InPSe₂S₂ [P1] / r2SCAN+rVV10 / nearest-neighbour bond length d(P–S) 2.05 Å / nearest-neighbour bond length d(P–Se) 2.21 Å / nearest-neighbour bond length d(In–S) 2.51 Å